Simulation summary

Crystal	Symmetry	System	Method	Remark	Result
sinoite (disilicon dinitride oxide)	-	oxygen divacancy (Va_O–Va_O), charge -1, spin 1/2, about Cs symmetry, nucleus: Si with 3 N at 1.76 to 1.83 Å and 1 Si at 2.44 Å, with the most spin, mean of 2 alike	DD-PBE0 on HSE06 geometries	-	spin density integrated over the atom's Voronoi cell 0.171 electrons
a-In-Ga-Zn-O (In:Ga:Zn = 2:1:3) containing an O_i defect	-	at a site where it rests at charge 0 as a peroxide ion, with O bonded to Zn at 1.90 Å, Zn at 2.05 Å, and O bonded to Zn at 2.08 Å, Zn at 2.12 Å, In at 2.14 Å, Fermi level at the conduction band minimum, against ½O2	HISS	a learned potential made the glass; not checked against measurements, and a related check on crystals missed; one site in one model	E^f (q = 0) 0.71 eV; E^f (q = -2) -2.11 eV
silicon	-	complex formed by a substitutional Zn impurity and a substitutional Ge impurity (Zn_Si–Ge_Si), charge -1, spin 1/2, about Cs symmetry	PBEsol on HSE06 geometries	sensitive to the k-mesh	sum of Ge atomic spin populations 0.21 electrons; sum of Si atomic spin populations 0.70 electrons; sum of Zn atomic spin populations 0.09 electrons
single Ru atom on freestanding h-BN monolayer with a 21.8° tilt grain boundary of pentagon-heptagon (5-7) pairs containing N-N bonds	-	where it lands from below	r²SCAN+rVV10	this method missed its lab check	z coordinate relative to the sheet's mid-plane -2.00 angstrom
pristine amorphous Al₂O₃	-	MoO2Cl2 adsorbed on a full inhibitor layer of (dimethylamino)trimethylsilane (bound by SiMe3(NMe2) → SiC4H12N* + CH3*; 0.9 per nm²), 1.11 nm² cell	rev-vdW-DF2//r²SCAN+rVV10	not checked against measurements; includes a rearrangement of the surface; one patch of a glass that a learned potential made	adsorption energy of the intact molecule, negative when bound -1.52 eV
Mo(100) with one Mo atom 3.0 Å below the surface replaced by Si	-	-	rev-vdW-DF2	-	height of Si relative to the top atomic plane of the clean surface -3.09 angstrom; off-site relaxation distance of silicon 0.06 angstrom; r(Si–nearest Mo) 2.69 angstrom; Bader effective charge of Si -0.37 e; maximum displacement of the host atoms 0.20 angstrom
Si-terminated ZrSi₂(021) slab with C substituted at one Si site 0.4 Å below the surface	-	axes c < a < b, C relaxes off the site	rev-vdW-DF2	metastable, as the impurity lies lower away from the site	height of C relative to the top atomic plane of the clean surface 0.07 angstrom; off-site relaxation distance of carbon 2.14 angstrom; r(C–nearest Si) 1.82 angstrom; r(C–nearest Zr) 2.16 angstrom; Bader effective charge of C -1.72 e; maximum displacement of the host atoms 0.18 angstrom
C-doped (101̄2)[12̄10] symmetric tilt GB in hcp Ru	-	one solute atom per 0.69 nm²	RPBE	the same calculation in r2SCAN missed its lab check	minimum segregation energy over all sites, relative to an interstitial site in bulk Ru (negative if bound) -0.70 eV
GaMe3 adsorbed on chlorinated monoclinic HfO2(-111), with 2.3 terminal Cl and 6.9 bridging Cl per nm²	-	coverage 0.76 per nm², intact	HSE06-D3//r²SCAN+rVV10	not checked against measurements	adsorption energy, defined as E(adsorbate/surface) − E(surface) − E(free adsorbate) -0.62 eV
homogeneous gas reaction in which CuCl and BH₃ swap ligands to yield CuH and BH₂Cl	-	-	ωB97X-D3(BJ)	-	r(Cu–Cl) of the reacting bond in the first reactant 2.08 angstrom; Mayer bond order of the reacting Cu-Cl bond in the first reactant 0.94; Cu Hirshfeld charge (first reactant) 0.42 e; length of the reacting B–H bond in the second reactant 1.20 angstrom; MBO of the reacting B–H bond in reactant 2 0.98; boron partial charge in reactant 2 (Hirshfeld scheme) 0.18 e
gas-phase dissociative electron attachment e⁻ + CoCp(C2H4) → CoCp⁻ + C2H4	-	-	r²SCAN-D4//ωB97X-D3(BJ)	not checked against measurements; a structure keeps a stray imaginary mode	thermochemical threshold at 0 K 1.22 eV
clean Co(0001) surface	-	reaction Ta(NMe2)5 → Ta(NMe2)4* + NMe2* (Ta(NMe2)5 = pentakis(dimethylamido)tantalum), 0.84 nm² cell, gas at 10 Pa	transition-state theory on rev-vdW-DF2//r²SCAN+rVV10	this method missed its lab check on sticking probabilities; crowded by its periodic images; with estimated vibrations	log10(k/s⁻¹) from the adsorbed state at 250 °C 0.9
ligand-exchange intermediate for NiCl₂(g) + BH₃(g) → NiHCl(g) + BH₂Cl(g)	-	triplet, with both the old and the new bonds	ωB97M-V//ωB97X-D3(BJ)	not checked against measurements	H_rel (298 K, separated reactants as zero) -118.9 kJ mol⁻¹
C on the Si site at the Σ11 (113)[11̄0] symmetric tilt grain boundary of fluorite-structured CoSi₂	-	2.13 solute atoms per nm²	PBEsol + Landauer transport	the same calculation in r2SCAN missed its lab check on pure metals' clean boundaries	excess specific resistance relative to the clean boundary 0.16 fΩ m²; specific resistance 2.01 fΩ m²; mean reflection coefficient for electrons 61.9 %; Landauer conductance divided by cross-sectional area 0.3081 ×10¹⁵ S/m²
amorphous In-Ga-Zn oxide (In:Ga:Zn = 4:2:3)	-	Zn atom (bonded to 4 O; 2.66 Å from the defect) at interstitial H (charge -1; as a hydroxyl; nearest metals Zn at 2.7 Å, Ga at 2.7 Å, Zn at 2.7 Å, In at 2.8 Å and In at 3.0 Å)	LAK on r²SCAN geometries	such values missed their lab check; a learned potential made the glass; metals trap two of the electrons, and in HSE06 such forms are almost never as stable as charge +1; includes a lasting rearrangement of the glass	zinc-67 quadrupolar coupling C_Q 26.2 MHz
carbon-doped oxide (SiCOH) with two CH3 for every three Si (amorphous Si₂₇C₁₈O₄₅H₅₄ model)	-	one NH3 molecule, at one cell's bottleneck, centred 1.89 Å from the nearest atom of the undisturbed glass, closest contact H to H 1.87 Å	r²SCAN on r²SCAN+rVV10 geometries	not checked against measurements; the glass is a bond-switching model; a lower path may be missing	E_TS − E_gas for permeation (TS: highest point of the easiest path through the glass, gas: free-gas reference state) 0.59 eV; overall diffusion barrier along the optimal minimum-energy path (MEP) through the glass, referenced to the lowest-energy site 0.76 eV
an N vacancy near the interface of Al2O3 on GaN(0001)	-	4.1 Å into the GaN from interface 1, the Ga face, (0001), of GaN against Al2O3, total charge +2, reaction: H in the N vacancy → the vacancy + H on a nearby anion	r²SCAN + harmonic transition-state theory	one path at one site in one model; the products have a lower arrangement; only H's modes are counted; no tunnelling; not checked against measurements	reverse H/D kinetic isotope effect at 125 °C 4.2; reverse H/D kinetic isotope effect at 400 °C 2.4
gas-phase reaction SiMe2(OMe)2 + H2O → SiMe2(OH)(OMe) + MeOH	-	-	r²SCAN-D4//PBE0-D3(BJ)	not checked against measurements; the barrier from the reactants' complex may be much higher	single-step enthalpy of the transition state relative to separated reactants at 298 K 95.3 kJ mol⁻¹
low-density a-InGaZnO₄ model with ρ = 4.75 g·cm⁻³	-	O atom (of those within 4 Å) whose 1s level changes most at an O vacancy (charge 0)	LAK with a full core hole on r²SCAN geometries	such values missed their lab check; a learned potential made the glass; some sites aren't minima in HSE06; some sites include a lasting rearrangement of the glass	O K-edge absorption centroid shift relative to the same atom without the defect, averaged over 15 sites 0.02 eV; O K-edge XANES centroid shift vs. the same atom without the defect (min of 15 sites) -0.27 eV; O K-edge XAS center-of-mass shift relative to the same atom with no defect (top of the range over 15 sites) 0.38 eV; 1σ(ΔE_centroid) for O K-edge absorption over 15 sites 0.18 eV; site-averaged oxygen K-edge X-ray absorption centroid shift (3 sites bonded to 2 indium and 1 gallium atoms, each referenced to the same atom without the defect) 0.09 eV; shift of the centroid of the O K-edge absorption (relative to the same atom without the defect, mean over the 4 sites where it's bonded to 1 In, 1 Ga and 1 Zn) -0.09 eV
hexagonal vanadium nitride	P6̄m2, hexagonal	H at a vacancy trap on the N sublattice, H next to 6 V and 8 N	PBEsol on rescaled r²SCAN geometries	not checked against measurements	E_b of interstitial H to the vacancy (no ZPE, E_b > 0 for attraction) 0.94 eV; zero-point-corrected vacancy binding energy E_bind of interstitial H (ZPE from r2SCAN, positive when binding is favorable) 1.07 eV
B2 AuZn	-	-	RPBE	not checked against measurements; the lattice has imaginary phonons at 295 K in one or more functionals	S_F, summed over both spins 36.0 Å⁻²; Fermi velocity averaged over the Fermi surface 14.8 ×10⁵ m/s; N(E_F) 0.253 states/(eV atom)
reaction InH₂Br(g) → InH₂(g) + Br(g)	-	-	B2GP-PLYP-D3(BJ)//ωB97X-D3(BJ)	not checked against measurements	D_0 3.68 eV
dissociative ionization of gas-phase GaOI by electron impact to give GaO⁺ + I + 2e⁻	-	-	PBE0-D3(BJ)//ωB97X-D3(BJ)	not checked against measurements	thermochemical threshold at 0 K 12.31 eV
wurtzite GaN	P63mc	interstitial Ni, charge +1, spin 1/2, about Cs symmetry, nucleus: N with 1 Ni at 1.92 Å and 4 Ga at 1.93 to 2.10 Å, 1.92 Å from the atom with the most spin	r²SCAN on HSE06 geometries	in a test radical the isotropic part was over 25% off the all-electron value	isotropic ¹⁴N hfcc 6.08 MHz; axial part b of the ¹⁴N hyperfine interaction (A∥ = a_iso + 2b) 4.22 MHz